Crystal; Symmetry; System; Theory; Remark; Result
the aqueous cleavage of the Zr-N bond of ZrF3-NH2 (a cluster model of the oxidised surface of a nitride of Zr) by OH⁻; -; 3 further explicit waters, etchant at 1 mol/L, hydrolysis; DLPNO-CCSD(T)/CBS//B3LYP-D4 plus ωB97M-V/SMD solvation; "this method missed its lab check; the metal has fewer neighbors than in many solids, so may react far more easily than its film; the metal may hold too few waters; ωB97M-V's barriers on metals are below measured ones"; "Gibbs energy of activation at 25 °C taken as the largest increase from the reactants or any preceding minimum 51.2 kJ/mol; decadic logarithm of the Eyring–Polanyi rate per bond in s⁻¹ at 25 °C with etchant at 1 mol dm⁻³ 3.8"
reaction CH3OH* → CH3* + OH* on Ru(0001) precovered with 5.9 CH3 per nm²; -; surface cell area 1.02 nm²; optB88-vdW//rev-vdW-DF2; the same calculation in rev-vdW-DF2 missed its lab check on clean surfaces' barriers; "Ea from the adsorbed reactant 1.47 eV; Ea,rev (from separately adsorbed products) 2.21 eV; ETS relative to the gas-phase reactant 0.84 eV; change in transition-state energy from the clean surface, with both energies relative to the gas -0.04 eV"
baddeleyite-type HfO₂; -; silver-on-hafnium substitution (AgHf), charge 0, spin 1/2, about C1 symmetry, nucleus: O with 3 Hf at 2.07 to 2.15 Å, 2.68 Å from the atom with the most spin; hybrid DFT (HSE06); -; "isotropic hyperfine parameter a for ¹⁷O -4.17 MHz; anisotropic part b of the ¹⁷O hyperfine interaction (A∥ = a_iso + 2b) -4.33 MHz; ¹⁷O CQ 1.11 MHz; η 0.52; Voronoi spin population of the atom 0.023 electrons; s contribution to the site's PAW-sphere spin magnetisation 0.001 electrons"
wurtzite CdS (P63mc) with Al on 6.25% of the Cd sites (1.2×10²¹ cm⁻³); -; periodic array of neutral dopants, at the undoped r2SCAN+rVV10 lattice, no spin-orbit coupling; HSE06 on r2SCAN geometries; this method missed its lab check; "electron optical mass 0.475 m_e; unscreened plasma frequency 1.90 eV"
dried amorphous SiO₂ surface with strained, exposed Si and a free OH density of 1.4 nm⁻²; -; "surface Si atom (bonded to 4 O, and to N of the adsorbate; 1.4 Å below the adsorbate-free surface's top heavy atom) beside intact adsorbed Zr(NEtMe)4, adsorption density 0.69 nm⁻²"; HSE06 ΔSCF on r2SCAN+rVV10 geometries; "its lab check passed, but had no case like this; one small patch, and a learned potential made the glass; the surface is metastable, as it has a lower form; at best metastable, as a reacted form is lower"; "EB(Si 2p3/2) (adsorbate-free surface E_vac = 0, calibrated to one experimental line) 108.82 eV; ΔEB(Si 2p3/2) relative to the substrate line -0.03 eV"
4H-SiC; P6₃mc, No. 186; complex formed by a titanium-on-silicon substitution and a carbon self-interstitial (Ti_{Si}–Cᵢ), 4H polytype, charge -1, spin 1/2, on the quasi-cubic site of Si, about Cs symmetry, nucleus: Si with 4 C at 1.85 to 1.90 Å, 2.89 Å from the atom with the most spin, mean of 2 alike; r2SCAN on HSE06 geometries; -; Voronoi spin population of the atom 0.004 electrons
AlH(CH3)2 adsorbed on Al/Rh-terminated RhAl(110) precovered with 15.8 Rh per nm²; -; 1.01 nm² cell; RPBE//rev-vdW-DF2; "the same calculation in rev-vdW-DF2 missed its lab check on clean surfaces; a bond is so stretched that an adsorbate may be little more than its pieces; a pose with a barely broken bond is lower; an adsorbed state may be short-lived; it may split as it lands"; "adsorbate binding energy (negative = attractive) -2.22 eV; ΔΔE_ads vs. clean surface (positive = weaker binding) -0.53 eV"
perovskite-phase CaTiO₃ with Nd occupying 2 of the Ca sites and Al occupying 2 of the Ti sites in 8 formula units; -; single SQS, unstressed, space group Pm, a ≤ b ≤ c (pseudocubic), single-domain, T = 0 K, strain held fixed; DFT (LDA); "the same calculation in r2SCAN+rVV10 missed its lab check; the perovskite cell's tilts and polarity may come from its cation order; the cell is polar, so this may be a frozen ferroelectric's response; r2SCAN+rVV10 overestimates undoped CaTiO3's permittivity"; "differential permittivity along a averaged over fields from −1 to +1 MV/cm 83.7; Pa(1 MV/cm) − Pa(0) 7.32 μC cm⁻²; stored energy density ∫E dP from 0 to 1 MV/cm along a 3.32 J/cm³"
unpassivated (110) face of rutile-structured GeO₂; -; ordered monolayer of the thiol C18H38S (R-SH → RS* + H*, R = octadecyl, H* on a surface anion), coverage 3.74 molecules nm⁻², 2 per surface cell; rev-vdW-DF2; sensitive to the slab's thickness; "gauche defect count of the molecular tails 0 per cell; average number of bonds formed with the substrate 1 per molecule; bond length ⟨r(S_mol–Ge_surf)⟩ 2.33 Å"
Si(100)-(2×1), with one F on each dimer atom; -; "F atom (bonded to Si of the surface; one of 2 alike) of reacted SF6 (split into F4S (with no bond to the surface) and 2 × F (on Si)), coverage 0.85 per nm²"; r2SCAN ΔSCF on r2SCAN+rVV10 geometries; "not checked against measurements; other products may be lower"; "F 1s core-level shift (CLS) from the line of F bound to S in gas-phase SF₆ -2.68 eV; initial-state contribution to the fluorine 1s chemical shift from fluorine bonded to sulfur in SF₆ vapour -0.47 eV; screening contribution to the F 1s binding energy shift with respect to F bound to S in gaseous SF₆ -2.21 eV"
atomic oxygen incorporated interstitially just below the Al-terminated (100) facet of NiAl; -; most stable subsurface site at depths of 2.15 to 4.3 Å, 1.5 O per nm²; rev-vdW-DF2; -; "maximum host-atom displacement Δr_max 0.49 Å; lattice distortion energy of the host 1.39 eV"
w-AlN; -; tantalum-on-aluminum substitution (TaAl), N↑ − N↓ equivalent to 1 μB at q = +1 and 2 μB at q = 0; HISS; this method missed its lab check; "(+/0) thermodynamic transition level above the valence band edge 4.51 eV; (+/0) thermodynamic transition level below the conduction band edge 2.10 eV"
amorphous Ga₂O₃; -; "Ga atom (with a share of the trapped electrons; neighbours O at 1.87, 1.96 and 1.98 Å; nearest metal Ga at 2.68 Å; 1.61 Å from the defect) at an O vacancy (charge 0; the missing O was bonded to 3 Ga; nearest metals Ga at 1.6 Å, Ga at 1.8 Å, Ga at 2.1 Å, Ga at 3.1 Å and Ga at 3.3 Å)"; HSE06 ΔSCF on r2SCAN geometries; "not checked against measurements; a learned potential made the glass"; core-electron binding energy shift ΔCEBE of Ga 2p from the Ga mean in the defect-free film -0.94 eV
atomic H adsorbed on Ir(211) precovered with 2.2 hfac per nm²; -; 1.82 nm² cell, hfac: hexafluoroacetylacetonate; RPBE//rev-vdW-DF2; "the same calculation in rev-vdW-DF2 missed its lab check on clean surfaces; the clean surface's cell may differ in width"; ΔΔE_ads vs. clean surface (positive = weaker binding) 0.26 eV
a-WO₃; -; one He atom, in the limiting constriction of one cell, whose centre lies 4.13 Å from the nearest atom of the undistorted network, shortest contact 4.14 Å for He···O; rev-vdW-DF2 on r2SCAN+rVV10 geometries; "not checked against measurements; a learned potential made the glass; its cells are open ones, with large voids; the barrier is only a lower bound for its path; a lower path may be missing; the top is approximate, as no saddle converged"; "permeation barrier (highest point on the lowest-barrier path through the glass, relative to the free gas) -0.01 eV; migration barrier from the lowest-energy site to the highest saddle point on the most favorable path through the glass 0.02 eV"
diffusion of the interstitial H along the coincidence interface of Si-terminated NiSi2(111) with Ta-terminated WC-type TaN(0001); -; 7:12 coincidence cell, rotation angle 10.9°, TaN strained by -1% and -1%; DFT (r2SCAN); "this method missed its lab check; an idealized interface"; "migration barrier along [1̄01] 1.16 eV; migration barrier along [12̄1] 1.16 eV; lowest-direction migration energy relative to bulk 0.89 eV; migration barrier in the easiest direction minus the bulk's, plus the segregation energy -1.06 eV"
amorphous gallium zinc oxide with an atomic Ga:Zn ratio of 1:2; -; "Zn atom (with a share of the trapped electrons; neighbours O at 2.03 and 2.05 Å; nearest metal Zn at 2.64 Å; 2.63 Å from the defect) at interstitial H (charge -1; as a hydroxyl; nearest metals Zn at 2.4 Å, Zn at 2.6 Å, Zn at 2.6 Å, Zn at 2.6 Å and Zn at 2.7 Å)"; DFT (r2SCAN); "a learned potential made the glass; metals trap two of the electrons, and in HSE06 such forms are almost never as stable as charge +1; includes a lasting rearrangement of the glass"; s-electron gain inside the atomic sphere vs. the same atom with no defect 0.07
clean, dimer-reconstructed Si₀.₅Ge₀.₅(100) with buckled dimers in a p(2×2) cell; -; "etch step (*Ge)2(*SiF)GeF → the surface without it + GeF2(g) (GeF2 leaving, with its neighbour's F; once the site has reacted with 1 F2), 1.22 nm² surface cell"; r2SCAN+rVV10; "not checked against measurements; for the first to leave a perfect terrace; it's only for a move to another site; one random arrangement of the alloy; other bonds change too"; energy change to the adsorbed products prior to desorption 3.52 eV
fluorinated rutile SnO2(110), with 9.3 F per nm²; -; reaction Sn(OiPr)* + 3 F* → Sn vacancy + SnF3(OiPr)(g) at a top Sn atom (originally bonded to 5 O and 1 F), 1.29 nm² cell; r2SCAN+rVV10; "not checked against measurements; a state may be metastable; sensitive to the slab's thickness"; energy required for desorption of the etch product 5.95 eV
a-InGaZnO₄ (low density, 5.24 g/cc); -; "O atom (bonded to 2 Ga; 2.61 Å from the defect) at an O vacancy holding one H (charge -1; as H on metal; the missing O was bonded to 1 In, 1 Ga and 1 Zn; nearest metals Ga at 1.5 Å, Zn at 1.7 Å, In at 2.3 Å, Zn at 3.0 Å and Zn at 3.3 Å)"; DFT (r2SCAN); "not checked against measurements; a learned potential made the glass; it may ionize in a larger cell; metals trap two of the electrons, and in HSE06 such forms are almost never as stable as charge +1; without the cell's charged background, about 0.2 eV higher per unit of positive charge; with the core hole its sign may differ"; "initial-state O 1s core-level binding energy shift relative to the O average in the defect-free film -0.77 eV; ΔEB(O 1s, initial state) with respect to the same site in the defect-free cell -0.04 eV"
wurtzite GaN; P63mc; Fe on Ga's site next to O on N's site, charge +1, spin 5/2, about Cs symmetry, nucleus: N with 1 Fe at 1.94 Å and 3 Ga at 1.95 to 1.96 Å, 1.94 Å from the atom with the most spin; hybrid DFT (HSE06); -; "¹⁴N HFC principal value Aii (lowest in magnitude) 3.94 MHz; ¹⁴N principal hyperfine coupling constant (middle by magnitude) 3.97 MHz; principal ¹⁴N hyperfine coupling constant of largest magnitude 6.88 MHz; part of the ¹⁴N hyperfine constant a_iso due to core-electron spin polarization -1.72 MHz"
monoclinic ZrO₂; P2₁/c, No. 14; baddeleyite structure, a < b < c, β = 99°, (110)[001̄] shear, all other stress components relaxed; HSE06 on r2SCAN geometries; on a coarse k-mesh that may miss the band edges; band-gap energy at the highest point of the r2SCAN stress–strain curve 5.26 eV
tetragonal SrTiO₃; I4/mcm, No. 140; chromium-on-titanium substitution (CrTi), N↑ − N↓ equivalent to 0 μB at q = +2 and 1 μB at q = +1; DFT (r2SCAN); "the same atoms are lower as another defect; depends on the cell's size; may include a distortion of the host itself"; "total mass-weighted distortion ΔQ (+2/+1) 2.27 amu^½ Å; maximum ionic displacement between the +2 and +1 charge states 0.11 Å"
tetragonal HfSiO₄; I4₁/amd, No. 141; complex formed by a boron-on-silicon substitution and a fluorine-on-oxygen substitution (BSi–FO), charge -1, spin 1/2, about Cs symmetry, nucleus: Si with 4 O at 1.65 to 1.70 Å, 2.55 Å from the atom with the most spin; DD-PBE0 on HSE06 geometries; "this charge is never the stable one; the isotropic part lacks core polarization"; "isotropic hyperfine constant a(²⁹Si) -124 MHz; axial component b of the ²⁹Si hyperfine tensor (A∥ = a + 2b) -16.3 MHz"
amorphous indium gallium oxide with an atomic In:Ga ratio of 2:1; -; "Ga atom (neighbours O at 1.87, 1.89, 1.95 and 1.98 Å; H at 1.93 Å; nearest metal In at 3.03 Å; 1.93 Å from the defect) at an O vacancy with one H 2.6 Å away (charge -1; as H on metal; the missing O was bonded to 3 In and 1 Ga; the metals nearest to the vacant site are In at 1.7 Å, Ga at 2.2 Å, In at 2.2 Å, Ga at 2.5 Å and Ga at 3.5 Å)"; HSE06 ΔSCF on r2SCAN geometries; "not checked against measurements; a learned potential made the glass; metals trap two of the electrons, and in HSE06 such forms are almost never as stable as charge +1; without the cell's charged background, about 0.2 eV higher per unit of positive charge"; core-electron binding energy shift ΔCEBE of Ga 2p from the Ga mean in the defect-free film 0.20 eV
amorphous multicomponent oxide with In, Ga and Zn cations in a mole ratio of 3:1:1; -; O atom (bonded to 2 In and 1 Ga at 1.82 to 2.09 Å), melt-quench model no. 7, without defects; LAK on r2SCAN geometries; "such values missed their lab check; a learned potential made the glass"; nuclear quadrupole coupling constant C_Q of ¹⁷O 4.66 MHz
reaction Rh(MeCp)(chd)* → Rh(cyclo[C(CH2)CHCHCHCH])(chd)* + H* on Rh(211) precovered with 11.2 H per nm²; -; 1.78 nm² cell, chd: 1,3-cyclohexadiene; rev-vdW-DF2; "this method missed its lab check on clean surfaces' barriers; an adsorbate's ring lies on the surface, and has nearly left its metal; the saddle has no imaginary mode on a rigid slab"; Ea from the adsorbed reactant 0.71 eV
dissociation of adsorbed Ni(PF₃)₂ into adsorbed Ni(PF₃) and PF₃ on the Al-terminated Ni₂Al₃(101̄1) surface; -; -; r2SCAN+rVV10//rev-vdW-DF2; "this method puts whole depositions too far uphill; an adsorbate has partly split"; reaction energy with each species adsorbed separately -0.04 eV
HfZrO₄; Pc, No. 7; scandium-on-hafnium substitution (ScHf), N↑ − N↓ equivalent to 1 μB at q = 0 and 0 μB at q = -1; DD-r2SCAN; "the same atoms are lower as another defect; the host also self-traps holes; from an extrapolated curve; such barriers missed their lab check, and real ones can be far lower"; "Eb,p (classical, CC diagram, q = -1 before capture) 0.00 eV; Marcus-theory energy barrier to hole capture, initial charge -1 0.00 eV"
OH on S's site in free-standing monolayer GeS (puckered); -; -; r2SCAN+rVV10; "a lower bound, as the guest's own compounds aren't counted; not checked against measurements"; "neutral formation energy, Ge-rich, with O from O₂ gas and H from H₂ gas -1.08 eV; neutral formation energy, S-rich, with O from O₂ gas and H from H₂ gas -0.76 eV"
La/Li-substituted CaTiO₃ in the perovskite structure (1 Ca-site La and 1 Ca-site Li per 8 f.u.); -; most stable configuration found, stress-free, Pm symmetry, pseudocubic setting (a ≤ b ≤ c); DFT-PBEsol; the same calculation in PBEsol on the r2SCAN+rVV10 structure missed its lab check; "optical dielectric constant ε_opt (E ∥ a) 6.18; relative permittivity at optical frequencies for E ∥ b 6.15; optical dielectric constant along the c axis 5.91"
Ge(111), with one H on each top Ge atom; -; etch step (*Ge)SiH2Cl + H2O(g) → *GeH + SiH2Cl(OH)(g) (H2O breaking the last Si-Ge back bond), 1.25 nm² cell; HSE06-D3(BJ)//r2SCAN+rVV10; not checked against measurements; "energy change on adsorption of the intact reactant (negative if bound) -0.18 eV; relative energy of the separated products (separated reactants = 0) -0.28 eV; reaction energy from separated reactants to adsorbed products -0.61 eV; energy required to desorb the volatile reaction product 0.33 eV"